| Compound | Symmetry | Case | Method | Result | measured |
|---|---|---|---|---|---|
| CuAsBr$_{2}$I$_{2}$ | P2/m | under 1.5 GPa | HSE06 hybrid DFT | computed E$_{g}$^dir 0.695 eV | - |
| GaIn$_{2}$ScO$_{6}$ | R3 | - | SCAN | computed band gap 2.69 eV | - |
| MoMnB4 | #47 | - | GGA-PBE | net magnetic moment μ 0.00 μB/atom | - |
| ScInGa2O6 | R3 | +2.25% biaxial strain in the (0001) plane | GW (G0W0 from PBE) | computed band gap 3.88 eV | - |
| Li2Zn | R3m | on the lattice of Li2Ag | rev-vdW-DF2 | density of states within about 0.2 eV of the Fermi energy 0.413 states/eV per atom; average Fermi velocity 7.803 10⁵ m/s | - |
| AlB$_{2}$N$_{3}$ | C2/m | - | DFT-LDA | computed band gap 2.73 eV | - |
| Zr$_{2}$Cu | C2/m | ε$_{biax}$ = -1.2% in the (010) plane | GGA-PBEsol | computed band gap 0.00 eV | unstrained Zr2Cu (I4/mmm): band gap 0 eV (a metal, no gap) |
| PbZnPdRu | P4mm | ε$_{biax}$ = -1.6% in the (001) plane | r²SCAN+rVV10 | volume per atom 15.9 Å³ per atom | - |
| thortveitite (Sc$_{2}$Si$_{2}$O$_{7}$) | - | -3% (001) biaxial strain, out-of-plane dimension fixed | GGA-PBEsol | E$_{strain}$ 26.50 meV per atom; average in-plane stress (tensile positive) -12.49 GPa | - |
| Ni$_{3}$CoSi$_{2}$ | Pmc2$_{1}$ | applied [100]–[010] shear of +1.5% | r2SCAN meta-GGA | avg. NN distance r$_{NN}$ 2.281 angstrom; d$_{min}$(Co–first shell) 2.297 angstrom; longest center-to-vertex distance in the Co coordination polyhedron 2.690 angstrom | - |
| MoWNbC$_{3}$ | P-6m2 | P-6m2 site ordering, fraction of unlike pairs = 14% | r2SCAN meta-GGA | density of states within about 0.4 eV of the Fermi energy 0.376 states/eV per atom | - |
| HfZrTi2Si4 | Pmmm | at 10 GPa | vdW-DF | density of states within about 0.2 eV of the Fermi energy 0.513 states/eV per atom | - |